Computed values

ordered Hf0.5Zr0.5O2 (Pc), Y_Zr, ordered alloy phase; DFT-HSE06 (remark: shallow levels aren't counted); most negative stable charge state: -1 e
baddeleyite-type HfO2, Ba_Hf-Lu_Hf pair; DFT-HSE06 (remark: shallow levels aren't counted); most negative stable charge state: -3 e
α-quartz GeO2 (P3121), Al on Ge's site next to a vacancy of O; DFT-HSE06 (remark: shallow levels aren't counted); most negative stable charge state: -1 e
wurtzite AlN (P63mc), Si_Al-Zr_Al pair; DFT-HSE06 (remark: the host may rearrange around Si_Al–Zr_Al(-2); shallow levels aren't counted); most negative stable charge state: -2 e